Computed values

DFT (r2SCAN) gives a slab model of the (110) surface of GaInYLa (about 8 Å thick, with Sn for the outermost In) a theoretical bandgap of 0.0 eV.